Computed values

Crystal	Symmetry	Case	Functional	Remark	Substitution energy [eV]
InGa2N3	P3m1	Ge substituting for In (site 2 of 2), 1 in 6	optB88-vdW	doubtful: it includes the strain energy of another functional's geometry	-0.20
NaSnSb	P63mc	Se substituting for Sb, 1 in 8	r²SCAN	doubtful	-0.41
ZrP2	Pnma	Hf substituting for Zr, 1 in 8	GGA-PBE	-	0.18
Ta4CN	P-3m1	Nb substituting for Ta (next to 3 C), 1 in 16	PET-OMat-S (machine-learned potential)	-	0.19
monoclinic ordered Ge0.25Si0.75	C2/m	aluminum atom occupying a germanium lattice site, sublattice concentration 1/8	BLYP	doubtful: it includes the strain energy of another functional's geometry	0.21
β-Si3N4	-	germanium atom occupying a nitrogen lattice site (site 2 of 2), sublattice concentration 1/16	SevenNet-0 (machine-learned potential)	-	7.38
Li6ZnO4	P42/nmc	Cu substituting for Zn, 1 in 4	GGA-PBE	-	2.29
trigonal ordered Sn0.25Si0.25Ge0.5	P3m1	gallium atom occupying a tin lattice site, sublattice concentration 1/9	DFT-LDA	doubtful	-0.18